First-principles data

formula; symmetry; functional; arithmetic mean of the Voigt and Reuss shear moduli [GPa]; Young's modulus E in the Hill approximation [GPa]; maximum zone-centre phonon frequency ω_max of the modelled cell [cm^-1]; E_mix (ref. PtSbSe and PtBiSe, both Pmn21) [meV atom⁻¹]; Poisson's ratio ν_H in the Hill approximation; longitudinal wave speed c_L in a polycrystal [km s⁻¹]
Pt4BiSb3Se4; Cm; PET-MAD-S 1.6 (machine-learned potential); 23.80; 65.74; 200.4; -0.297; 0.381; 3.516